At the DFT-r2SCAN level, near-interfacial H_i defect in an a-HfO2/a-SiO2 stack (depth of 0.8 Å in amorphous HfO2 from interface 1, 1 O neighbor(s) in charge state +1, 2 Hf neighbor(s) in charge state -1) (remark: one site in one model; a metastable level in HSE06; the H stays a proton, with its electrons on the stack's own atoms; the same calculation in HSE06 missed its lab check) shows a Fermi level above the amorphous HfO2 VBM at which charge states +1 and 0 have equal formation energy of 4.07 eV and a Fermi level above the amorphous HfO2 VBM at which charge states 0 and -1 have equal formation energy of 1.55 eV.